Computed values

With r²SCAN ΔSCF, we obtain for the O atom (of those within 4 Å) whose 1s level changes most at an O vacancy (charge 0) in amorphous In-Zn oxide (In:Zn = 1:5) (remark: not checked against measurements; a learned potential made the glass; some sites may ionize in a larger cell; some sites include a lasting rearrangement of the glass) an average O 1s chemical shift from the mean oxygen binding energy in the defect-free film (24 sites) of -0.02 eV, an O 1s chemical shift with respect to the average O 1s binding energy in the defect-free film, lowest of 24 sites of -0.66 eV, an O 1s chemical shift with respect to the average O 1s binding energy in the defect-free film, highest of 24 sites of 0.54 eV, an O 1s binding energy shift scatter (1σ, 24 sites) of 0.34 eV, an average O 1s binding energy of the 9 sites bonded to 1 In and 3 Zn minus the average for O in the defect-free film of -0.01 eV and a mean O 1s binding energy of the 8 sites bound to 4 Zn minus that of all O atoms in the defect-free film of 0.12 eV.
Calculations on a surface N atom (bonded to 5 Ti, and to Ta of the adsorbate; level with the adsorbate-free surface's top heavy atom) beside the adsorbed product of the step TaCl5 → TaCl4* + Cl* on TiN(100) (clean surface) (coverage 0.86 per nm²) with RPBE ΔSCF on r²SCAN+rVV10 geometries (remark: its lab check passed, but had no case like this; the product may have lower forms) yield an EB(N 1s) (EF = 0, calibrated to one experimental line) of 398.04 eV and a ΔBE(N 1s) vs. the substrate peak of 0.82 eV.
Calculations on Mg diffusing interstitially in AlTiN2 (I41/amd, tetragonal) (an ordered alloy) with PBEsol on r²SCAN geometries (remark: not checked against measurements; a lower, disordered structure isn't counted) yield a migration energy along [001] of 1.38 eV, a migration barrier in all three dimensions of 1.38 eV, a solution energy at the highest saddle point, relative to bulk Mg of 9.84 eV, a relative energy of the true interstitial configuration, referenced to the most stable configuration with the atom on a host site of 1.08 eV and an interstitial migration energy Em along a path that never takes a substitutional site of 0.30 eV.
With RPBE//rev-vdW-DF2, we obtain for the bond-breaking step that turns adsorbed SiClF3 into adsorbed SiF3 plus chlorine adatom on Co/Si-terminated CoSi2(110) a TS energy vs. gas-phase reactant of 1.00 eV.
Calculations on the reaction AlCl3(CO)2* + 3 H* (on O) → Al vacancy holding 3 H + AlCl3(CO)2(g) at a top Al atom (originally bonded to 3 O) on adsorbate-free α-Al2O3(0001) (1.37 nm² cell) with ωB97M-V//r²SCAN+rVV10 (remark: not checked against measurements; a state may be metastable; the last uptake includes an O atom's return to its site) yield a desorption energy of the volatile etch product of 2.72 eV.
Calculations on the reaction O-H* + Sn(OMe)4 → O-Sn(OMe)3* + MeOH (first ligand exchange) on InGaZnO4 (amorphous, OH coverage 6.9 nm⁻²) (1.16 nm² cell) with r²SCAN+rVV10 (remark: not checked against measurements; one patch of a glass that a learned potential made) yield an adsorption energy prior to reaction (negative values indicate binding) of -3.14 eV, a reaction energy from separated reactants to separated products of -1.94 eV, a reaction energy from separated reactants to separated products at the most favorable site found of -2.14 eV, a pre-desorption reaction energy E_rxn (vs. separated reactants) of -2.92 eV and an E_des of the gas-phase product of 0.98 eV.
With TASK on r²SCAN+rVV10 geometries, we obtain for 2H-MoSe2 (P63/mmc) with S on 1% of the Se sites (3.2×10²⁰ cm⁻³) (bulk layered crystal, periodic array of neutral dopants, at the undoped r2SCAN+rVV10 lattice, no spin-orbit coupling) (remark: not checked against measurements) a number of free carriers per dopant atom in the host bands of 0.00.
With CCSD(T)//ωB97X-D3(BJ), we obtain for dissociative electron capture by gaseous CoI(CO)3 to give Co(CO)3 + I⁻ (remark: not checked against measurements; some of this molecule's thresholds have a large triples correction; a ground state's spin is unsure; spin-contaminated) a thermochemical threshold at 0 K of -0.56 eV.
With LAK on r²SCAN geometries, we obtain for a Ga atom (neighbours O at 1.78, 1.82 and 1.83 Å; nearest metal Zn at 2.65 Å; 1.9 Å from the defect) at an O vacancy with one H 4.2 Å away (charge 0; as H on metal; the missing O was bonded to 2 In and 1 Ga; the metals nearest to the vacant site are Ga at 1.9 Å, Zn at 1.9 Å, Zn at 2.3 Å, In at 3.1 Å and Ga at 3.8 Å) in amorphous InGaZnO_x (In/Ga/Zn molar ratio 1/3/2) (remark: a learned potential made the glass; this form is never the stable one in HSE06) a local s spin magnetization inside the PAW sphere of 0.030 electrons, an atomic p spin population (PAW sphere) of 0.049 electrons and a d contribution to the atomic spin moment inside the PAW sphere of 0.016 electrons.
With r²SCAN + harmonic transition-state theory, we obtain for a Si dangling bond (backed by three Si) near the interface of Al2O3 on Si(001) (0.5 Å into the Si from interface 2, the lower (001) face of Si against Al2O3, total charge -1, reaction: Si-H + H in a bond of the channel → bare Si + H2) (remark: one path at one site in one model; the bonds that change differ from those named; only H's modes are counted; no tunnelling; the same calculation in HSE06 missed its lab check) a forward kinetic isotope effect, kH/kD, at 125 °C of 2.9, a forward kinetic isotope effect, kH/kD, at 400 °C of 2.0, a kinetic isotope effect on the reverse rate constant, kH/kD, at 125 °C of 3.6 and a kinetic isotope effect on the reverse rate constant, kH/kD, at 400 °C of 2.6.
With DD-RSH-CAM, we obtain for Ce on the Si site in GeSi3 (P-4m2, tetragonal) (an ordered alloy, on the 2g site with 2 Si + 2 Ge neighbours at a mean 2.38 Å) (remark: less sure for a partly filled d or f shell; a charge may not be stable; this method missed its lab check) a charge-state transition level (0/+1) referenced to the VBM of 0.41 eV, a charge-state transition level (0/+1) under the CBM of 0.46 eV, a charge-state transition level (−1/0) referenced to the VBM of 0.48 eV and a charge-state transition level (−1/0) under the CBM of 0.38 eV.
Calculations on Ag solute at the bcc Mo Σ3 (110) twist boundary (substituting for Mo, 4.75 solute atoms per nm²) with r²SCAN + Landauer transport (remark: this method missed its lab check on pure metals' clean boundaries; may not be converged) yield an impurity-induced excess boundary resistance (resistance × area) of 0.285 fΩ m², an area-specific resistance of 1.04 fΩ m², an electron reflection coefficient R (mean) of 54.7 % and a Landauer conductance per unit cross-sectional area of 0.5239 ×10¹⁵ S/m².
Calculations on Br migration by the interstitial mechanism in W (Pm-3n) with r²SCAN + harmonic transition-state theory (remark: not checked against measurements; the small cell strains the saddle, raising its energy; most of the impurity would be trapped at vacancies, so a measured diffusivity would be lower) yield a log10 of the diffusion coefficient in m²/s at 100 °C of -16.5, a log10 of the diffusion coefficient in m²/s at 400 °C of -11.9, a log10 of the diffusion coefficient in m²/s at 800 °C of -9.8, a diffusion Ea (local Arrhenius slope, 400 °C) of 0.77 eV and a log₁₀ of the diffusivity prefactor in m²/s at 400 °C of -6.2.
Calculations on gaseous MoH(CO)4 (name: tetracarbonylhydridomolybdenum) with binary-encounter-Bethe (BEB) theory on G0W0 levels//ωB97X-D3(BJ) (remark: not checked against measurements) yield a Maxwellian-averaged ionization rate coefficient at an electron temperature of 2 eV of 9.2e-16 m³/s, a Maxwellian-averaged ionization rate coefficient at an electron temperature of 3 eV of 5.3e-15 m³/s, a Maxwellian-averaged ionization rate coefficient at an electron temperature of 5 eV of 2.8e-14 m³/s and a Maxwellian-averaged ionization rate coefficient at an electron temperature of 10 eV of 1.3e-13 m³/s.
With ωB97X-D3(BJ), we obtain for the entrance-channel complex of the gas-phase Nb(CH3)2F3 + Al(CH3)3 → Nb(CH3)3F2 + Al(CH3)2F exchange reaction (singlet) an Al-F bond distance (bond that forms during the reaction) of 1.89 Å and a Mayer bond order of the new Al–F bond made by the reaction of 0.42.
With harmonic transition-state theory on optB88-vdW//rev-vdW-DF2, we obtain for the reaction IrCl(CO)* → IrCl* + CO* on Si-terminated IrSi(011) (axes b < a < c) precovered with 2.5 Cl per nm² (1.57 nm² cell) (remark: the same calculation in rev-vdW-DF2 missed its lab check on clean surfaces' barriers; an adsorbed state may be short-lived) a log10 of the forward rate constant in s⁻¹ at 200 °C of 0.9, a log10 of the forward rate constant in s⁻¹ at 300 °C of 3.0 and a log10 of the forward rate constant in s⁻¹ at 400 °C of 4.4.